First-principles data

(111)-oriented La3Sn surface (space group Pm-3m), 8.7 Å film by LDA (VWN) (remark: doubtful: it includes the strain energy of another functional's geometry) => γ_surf 1.0 J m-2
niningerite (MgS), (001) facet, 13.1 Å film by MACE-MPA-0+D3(BJ) (machine-learned potential) => γ_surf 0.7 J m-2
Ta2O5 (space group Cmmm), (010) surface, 19.4 Å film by PBE (remark: doubtful: it includes the strain energy of another functional's geometry) => γ_surf 0.6 J m-2
(100)-oriented ordered Ga0.2Al0.8P surface (space group I-4), 8.7 Å film by PBEsol (remark: doubtful: it includes the strain energy of another functional's geometry) => γ_surf 1.6 J m-2
(0001)-oriented CoNi3 surface (space group P63/mmc), 8.0 Å film by MACE-MPA-0 (machine-learned potential) => γ_surf 2.2 J m-2
Cu2Al3 (space group P-3m1), (0001) surface, 10.1 Å film by EAM (force field) => γ_surf 1.0 J m-2
(010)-oriented Cd3HgZnTe5 surface (space group Cm), 4.5 Å film by PBE (remark: doubtful: it includes the strain energy of another functional's geometry) => γ_surf 0.2 J m-2
(010)-oriented Ge2Sb2Te5 surface (space group Cm), 9.0 Å film by r2SCAN => γ_surf 0.2 J m-2
InAl3N4 (space group Cm), (010) surface, 6.4 Å film by PET-OMAD-S (machine-learned potential) => γ_surf 1.9 J m-2
(010)-oriented SrGa2In2 surface (space group Imm2), 4.9 Å film by PBE+D4 (remark: doubtful: it includes the strain energy of another functional's geometry) => γ_surf 0.7 J m-2
rock-salt AgCl (space group Fm-3m), (110) surface, 15.4 Å film by PBEsol => γ_surf 0.4 J m-2
(101)-oriented AuTl2 surface (space group I4/mcm), 6.8 Å film by PBE => γ_surf 0.3 J m-2
β-Ge3N4 (space group P63/m), (0001) surface, 4.6 Å film by PBE (remark: doubtful: it includes the strain energy of another functional's geometry) => γ_surf 2.0 J m-2
(100)-oriented Ga2Ta3 surface (space group P4/mbm), 13.7 Å film by RPBE (remark: doubtful: it includes the strain energy of another functional's geometry) => γ_surf 2.4 J m-2
(11-20)-oriented MnTe surface (space group P63/mmc), 4.0 Å film by SevenNet-0 (machine-learned potential) => γ_surf 0.2 J m-2
(11-20)-oriented TiTaSi2 surface (space group R-3m), 7.2 Å film by PBE => γ_surf 1.8 J m-2
(110)-oriented zinc blende MgSe surface (space group F-43m), 10.5 Å film by PBEsol+D3 (remark: doubtful: it includes the strain energy of another functional's geometry) => γ_surf 0.7 J m-2
(0001)-oriented rhombohedral Sb surface, 18.4 Å film by PBE (remark: doubtful: it includes the strain energy of another functional's geometry) => γ_surf 0.1 J m-2
(010)-oriented ordered AlP0.5As0.5 surface (space group Cm), 4.0 Å film by PBE => γ_surf 0.6 J m-2
(11-20)-oriented Co2AsI surface (space group P-6m2), 7.2 Å film by PBE (remark: doubtful: it includes the strain energy of another functional's geometry) => γ_surf 0.3 J m-2
(11-20)-oriented MgSiN2 surface (space group P3m1), 9.3 Å film by r2SCAN (remark: doubtful: it includes the strain energy of another functional's geometry) => γ_surf 1.0 J m-2
(100)-oriented Pt2InAs surface (space group Pmn21), 3.7 Å film by PBE (remark: doubtful: it includes the strain energy of another functional's geometry) => γ_surf 0.7 J m-2
(10-10)-oriented hexagonal CsCdBr3 surface, 19.8 Å film by r2SCAN => γ_surf 0.1 J m-2
Ag (space group R-3m), (0001) surface, 21.8 Å film by r2SCAN (remark: doubtful: it includes the strain energy of another functional's geometry) => γ_surf 0.9 J m-2 [lab value: Ag (Fm-3m): mean surface energy 1.14 J/m²]